First-principles data

HfAsTe [Immm]
functional: HSE
remark: without scattering by electrons; metallic, and in good metals electrons carry most of the heat; the lattice part leaves out scattering by electrons, so may be too high
aa component of the lattice thermal conductivity tensor at 300 K (phonon Boltzmann equation, DFT-HSE06): 15.26 W/m·K
κ_lat along the b axis at 300 K from the phonon Boltzmann equation in HSE06: 16.27 W/m·K
lattice thermal cond. κ_latt ∥ c (T = 300 K, HSE06, Boltzmann eq.): 11.27 W/m·K
κ_L,avg (300 K, isotopically pure, BTE, HSE06): 15.09 W/m·K
lattice contribution to the thermal conductivity at 300 K, maximum over all directions (Boltzmann transport, HSE06): 16.27 W/m·K

Mn3Ni2O8 [P63mc]
functional: r²SCAN+U+rVV10
ρ: 5.23 g/cm^3
energy relative to competing phases: 64 meV per atom

Ga2InN3 [Cmc21]
functional: r²SCAN
ρ: 6.50 g/cm^3
energy relative to competing phases: 12 meV per atom
cohesive energy of the solid: 4.20 eV atom⁻¹

dysprosium aluminate(121) slab [Pnma]
functional: r²SCAN+rVV10
surface energy γ: 1.96 J m⁻²

wurtzite-stannite copper zinc germanium sulfide
functional: r²SCANh
remark: without LO-TO splitting
highest optical phonon frequency at Γ: 398 cm^-1

beta-chromium phosphate [Cmcm]
functional: r²SCAN+U
ρ: 3.94 g/cm^3
energy relative to competing phases: -36 meV per atom

Pd12Zr3Mg [P4/mmm]
functional: r²SCAN
computed energy gap: 0.00 eV

half-Heusler PtScSb [F-43m]
functional: r²SCAN+rVV10
bulk modulus B_0: 128 GPa

TaLi5O5 [C2/m]
functional: r²SCANh
static k value: 19.1

Be2Ta3(111) slab [P4/mbm]
functional: r²SCAN
work function: 4.48 eV

dicopper antimonide [P4/nmm]
functional: Meep, on r²SCAN+rVV10
dense-line contrast of the mask: 93.6 %
reticle-induced offset in best focus between two pitches: 10.8 nm

orthorhombic palladium diselenide(001) slab [Pbca]
functional: r²SCAN+rVV10
VBM depth below vacuum: 4.96 eV

V2MnBaO8 [C2/m]
functional: r²SCAN+U
ρ: 4.01 g/cm^3
energy relative to competing phases: -2 meV per atom

Ca4Sr8Ba [I4/m]
functional: r²SCAN
magnetic moment per atom: 0.00 μ_B/atom

half-Heusler CoNbSb
functional: GGA-PBEsol
magnetic moment per atom: 0.00 μ_B/atom

Sr2Au3Bi [Pmmn]
functional: r²SCAN
shear modulus G: 18 GPa
E-modulus: 49 GPa